DFT results

* (101)-oriented α-cristobalite SiO2 with a single-silanol surface concentration of 4.9 × 10¹⁴ cm⁻², O atom (in HIOSb; bonded to H and Sb; accepting an H bond from O, donating an H bond to O) of the adsorbed product of the step O-SbI2* + H2O → O-SbI(OH)* + HI (earlier: SbI3 binds at O-H and loses I as HI), areal coverage of 0.61 per square nanometer: r2SCAN ΔSCF on r2SCAN+rVV10 geometries (remark: not checked against measurements; the product may have lower forms) O 1s BE shift, initial-state part (reference: O bonded to 2 H in gas-phase H2O) 0.81 eV